Simulation summary

Formula; Symmetry; Theory; Energy of formation [eV per atom]
InAlO3; No. 12; DFT (PBEsol); -2.23